Calculated properties

In6SbAs2P3 [P31m] ((0001) plane strained biaxially by +1%) was studied in PBEsol0, where its calculated smallest valence-to-conduction band gap at the same k-point equals 0.421 eV.